[TASK on r2SCAN+rVV10 geometries] (001)-oriented ferroelectric BaTiO₃ film (P4mm) sandwiched between short-circuited rhodium-terminated RhAl(001) electrodes, 17 cation planes thick, ending in BaO, CsCl-type RhAl strained to fit the film, abrupt single-domain model (remark: not checked against measurements; the electrode is strained by up to 5.7%): electric field across the film thickness (negative when opposing the polarisation) = -0.2 MV/cm
[RPBE on r2SCAN+rVV10 geometries] a shorted capacitor of polar (Pca21) Hf0.5Zr0.5O2 (111) between Au(111) electrodes, 6 cation planes thick, ordered alloy, fcc Au strained to fit the film, abrupt single-domain model, polarization counted from cubic fluorite (remark: not checked against measurements; the electrode is strained by up to 7.2%; an electrode reconstructed): electric field across the film thickness (negative when opposing the polarisation) = -2.3 MV/cm
[TASK on r2SCAN+rVV10 geometries] wurtzite Al₀.₆₇Sc₀.₃₃N(0001) capacitor with short-circuited Al(111) electrodes, 8 cation planes thick, ordered alloy with zigzag chains of the rarer cation, fcc Al strained to fit the film, abrupt single-domain model, with 1/3 H added for each outermost cation at its top interface, polarized toward the top interface (remark: not checked against measurements; an electrode reconstructed): electric field across the film thickness (negative when opposing the polarisation) = 0.6 MV/cm
[TASK on r2SCAN+rVV10 geometries] a shorted capacitor of tetragonal (P42/nmc) HfO2 (100) between Ti-ended TiN(111) electrodes, 8 cation planes thick, clamped to the polar phase's lattice, pseudocubic indices, fourfold axis in the plane along the polar phase's long axis, rock-salt TiN strained to fit the film, abrupt single-domain model (remark: not checked against measurements): magnitude of the film's internal electric field along the surface normal = 0.0 MV/cm
[LDA on r2SCAN+rVV10 geometries] hexagonal wurtzite Al₀.₆₇Sc₀.₃₃N(0001) slab between the N-terminated (111) surfaces of two ZrN electrodes shorted together, 8 cation planes thick, ordered alloy with zigzag chains of the rarer cation, rock-salt ZrN strained to fit the film, abrupt single-domain model (remark: not checked against measurements; an electrode reconstructed): electric field across the film thickness (negative when opposing the polarisation) = -4.1 MV/cm
[RPBE on r2SCAN+rVV10 geometries] a shorted capacitor of wurtzite GaN (0001) between Ni(111) electrodes, 8 cation planes thick, fcc Ni strained to fit the film, abrupt single-domain model (remark: not checked against measurements): electric field across the film thickness (negative when opposing the polarisation) = 2.8 MV/cm
[r2SCAN+rVV10] wurtzite GaN(0001) capacitor with short-circuited Au(111) electrodes, 8 cation planes thick, fcc Au strained to fit the film, abrupt single-domain model (remark: not checked against measurements): electric field across the film thickness (negative when opposing the polarisation) = -4.5 MV/cm
[r2SCAN+rVV10] shorted metal-ferroelectric-metal structure of Pca2_1 Hf₀.₅Zr₀.₅O₂(111) with Ru(0001) as top and bottom electrodes, 6 cation planes thick, ordered alloy, hcp Ru strained to fit the film, abrupt single-domain model, polarization counted from cubic fluorite, with Y in place of all the outermost cations and 1/2 O removed for each outermost cation at its top interface, polarized toward the top interface (remark: not checked against measurements): electric field across the film thickness (negative when opposing the polarisation) = 1.9 MV/cm
[LDA on r2SCAN+rVV10 geometries] a shorted capacitor of polar (Pca21) HfO2 (111) between Si-ended NiSi2(111) electrodes, 6 cation planes thick, fluorite-type NiSi2 strained to fit the film, abrupt single-domain model, polarization counted from cubic fluorite (remark: not checked against measurements; the electrode is strained by up to 6.5%): electric field across the film thickness (negative when opposing the polarisation) = 2.8 MV/cm
[LDA on r2SCAN+rVV10 geometries] a shorted capacitor of polar (Pca21) Hf0.5Zr0.5O2 (001) between W(110) electrodes, 8 cation planes thick, ordered alloy, bcc W strained to fit the film, abrupt single-domain model, polarization counted from cubic fluorite, with 1/2 H added for each outermost cation at its top interface, polarized toward the top interface (remark: not checked against measurements): electric field across the film thickness (negative when opposing the polarisation) = 0.7 MV/cm
[PBEsol on r2SCAN+rVV10 geometries] hexagonal wurtzite GaN(0001) slab between the Ta-terminated (111) surfaces of two TaC electrodes shorted together, 8 cation planes thick, rock-salt TaC strained to fit the film, single domain (remark: not checked against measurements; an interface reacted; a band edge is near the Fermi level in r2SCAN+rVV10, so carriers may spill into the film): electric field across the film thickness (negative when opposing the polarisation) = -2.1 MV/cm
[PBEsol on r2SCAN+rVV10 geometries] (001)-oriented ferroelectric KNbO₃ film (P4mm) sandwiched between short-circuited nickel-terminated NiAl(001) electrodes, 17 cation planes thick, ending in KO, CsCl-type NiAl strained to fit the film, abrupt single-domain model (remark: not checked against measurements; a band edge is near the Fermi level in r2SCAN+rVV10, so carriers may spill into the film): electric field across the film thickness (negative when opposing the polarisation) = -2.3 MV/cm
[PBEsol on r2SCAN+rVV10 geometries] shorted metal-ferroelectric-metal structure of Pca2_1 Hf₀.₅Zr₀.₅O₂(001) with Mo(110) as top and bottom electrodes, 8 cation planes thick, ordered alloy, bcc Mo strained to fit the film, abrupt single-domain model, polarization counted from cubic fluorite, with 1/2 O added and 1/2 H added for each outermost cation at its top interface, polarized toward the top interface (remark: not checked against measurements): electric field across the film thickness (negative when opposing the polarisation) = -0.6 MV/cm
[PBEsol on r2SCAN+rVV10 geometries] metal–ferroelectric–metal stack (P4mm PbTiO₃ (001) film, TiN (001) electrodes, short-circuited), 17 cation planes thick, ending in TiO2, rock-salt TiN strained to fit the film, abrupt single-domain model (remark: not checked against measurements; the electrode is strained by up to 8.1%; sensitive to the k-mesh; carriers spilled into the film in r2SCAN+rVV10, so barriers and fields reflect a pinned band edge, not the interface): electric field across the film thickness (negative when opposing the polarisation) = -1.3 MV/cm
[r2SCAN+rVV10] hexagonal wurtzite Al₀.₇₅Y₀.₂₅N(0001) slab between the Ta-terminated (111) surfaces of two TaN electrodes shorted together, 8 cation planes thick, ordered alloy with zigzag chains of the rarer cation, rock-salt TaN strained to fit the film, abrupt single-domain model (remark: not checked against measurements; the electrode is strained by up to 7.8%; an electrode reconstructed): electric field across the film thickness (negative when opposing the polarisation) = 2.2 MV/cm
[RPBE on r2SCAN+rVV10 geometries] ferroelectric Pca2_1 Hf₀.₅Zr₀.₅O₂(001) film sandwiched between Ti-terminated TiC(111) electrodes under short-circuit conditions, 8 cation planes thick, ordered alloy, rock-salt TiC strained to fit the film, abrupt single-domain model, polarization counted from cubic fluorite (remark: not checked against measurements; the film became distorted at an interface): electric field across the film thickness (negative when opposing the polarisation) = -1.3 MV/cm
[TASK on r2SCAN+rVV10 geometries] a shorted capacitor of wurtzite AlN (0001) between Ir(110) electrodes, 8 cation planes thick, fcc Ir strained to fit the film, abrupt single-domain model (remark: not checked against measurements): electric field across the film thickness (negative when opposing the polarisation) = -3.3 MV/cm
[RPBE on r2SCAN+rVV10 geometries] shorted metal-ferroelectric-metal structure of Pca2_1 ZrO₂(001) with W(110) as top and bottom electrodes, 6 cation planes thick, bcc W strained to fit the film, abrupt single-domain model, polarization counted from cubic fluorite (remark: not checked against measurements; the film is so thin that its interfaces distort its middle): electric field across the film thickness (negative when opposing the polarisation) = 1.2 MV/cm
[r2SCAN+rVV10] hexagonal wurtzite Al₀.₆₇Sc₀.₃₃N(0001) slab between the C-terminated (111) surfaces of two TiC electrodes shorted together, 8 cation planes thick, ordered alloy with zigzag chains of the rarer cation, rock-salt TiC strained to fit the film, single domain (remark: not checked against measurements; the electrode is strained by up to 7.1%; an electrode reconstructed; an interface reacted; a band edge is near the Fermi level in r2SCAN+rVV10, so carriers may spill into the film): electric field across the film thickness (negative when opposing the polarisation) = -8.7 MV/cm
[r2SCAN+rVV10] shorted metal-ferroelectric-metal structure of Pca2_1 HfO₂(001) with Pd(111) as top and bottom electrodes, 8 cation planes thick, fcc Pd strained to fit the film, abrupt single-domain model, polarization counted from cubic fluorite (remark: not checked against measurements; the electrode is strained by up to 5.3%; an electrode reconstructed): electric field across the film thickness (negative when opposing the polarisation) = 2.4 MV/cm
[TASK on r2SCAN+rVV10 geometries] shorted capacitor of polar (Pca21) Hf0.5Zr0.5O2 (001) on W(110) and under Mo(110), 8 cation planes thick, ordered alloy, bcc W and bcc Mo strained to fit the film, abrupt single-domain model, polarization counted from cubic fluorite, polarized toward the top interface (remark: not checked against measurements): electric field across the film thickness (negative when opposing the polarisation) = -0.7 MV/cm
[r2SCAN+rVV10] wurtzite Al₀.₇₅Sc₀.₂₅N(0001) sandwiched between short-circuited B-terminated TiB₂(0001) electrodes, 8 cation planes thick, ordered alloy with zigzag chains of the rarer cation, AlB2-type TiB2 strained to fit the film, abrupt single-domain model (remark: not checked against measurements; the electrode is strained by up to 6.8%): electric field across the film thickness (negative when opposing the polarisation) = 7.5 MV/cm
[r2SCAN+rVV10] a shorted capacitor of tetragonal (P4mm) KNbO3 (001) between TiC(001) electrodes, 17 cation planes thick, ending in NbO2, rock-salt TiC strained to fit the film, abrupt single-domain model (remark: not checked against measurements; the electrode is strained by up to 8.1%; sensitive to the k-mesh; carriers spilled into the film in r2SCAN+rVV10, so barriers and fields reflect a pinned band edge, not the interface): electric field across the film thickness (negative when opposing the polarisation) = -1.0 MV/cm
[PBEsol on r2SCAN+rVV10 geometries] hexagonal wurtzite Al₀.₆₇Sc₀.₃₃N(0001) slab between the Ti-terminated (111) surfaces of two TiN electrodes shorted together, 16 cation planes thick, ordered alloy with zigzag chains of the rarer cation, rock-salt TiN strained to fit the film, abrupt single-domain model (remark: not checked against measurements; the electrode is strained by up to 5.6%): electric field across the film thickness (negative when opposing the polarisation) = 2.6 MV/cm